DFT results

Calculations on FeIrO4 [No. 65] with DFT-r2SCAN yield a volume of 10.5 Å³ per atom.
Calculations on Ca3Ru2O7 [Cmc21] with DFT-r2SCAN yield a volume of 12.1 Å³ per atom.
With DFT-r2SCAN, we obtain for Fe7Al3 [No. 166] a volume of 12.2 Å³ per atom.
With DFT-r2SCAN, we obtain for Cu2ZnIn2S5 [No. 8] a volume of 20.9 Å³ per atom.
With DFT-HSE06, we obtain for In2BiP [I-42d] a volume of 31.3 Å³ per atom.
Calculations on NiZnAl4 [No. 140] with DFT-r2SCAN yield a volume of 15.0 Å³ per atom.
With DFT-r2SCAN, we obtain for Zr2Mn3Ni [No. 194] a volume of 16.1 Å³ per atom.
Calculations on Ti3S [No. 82] with DFT-r2SCAN yield a volume of 15.1 Å³ per atom.